First-principles data

compound; space group; system; theory; average Te 3d5/2 binding energy (core-hole method) [eV]; site-to-site spread in Te 3d5/2 binding energy (max − min) [eV]
Rb3ScTe3; C2/m, monoclinic; element: Te; r2SCAN, with a core hole; 571.31; 0.48